Computed values

When the F_O–Al_Sc pair in cubic scandium(III) oxide (defect charge +1, C1 point symmetry) is calculated with PBEsol at r²SCAN's lattice, the length of the shortest Al–O bond at the defect center is 1.869 Å and the average F–Sc bond length over 2 bonds to the defect F is 2.215 Å.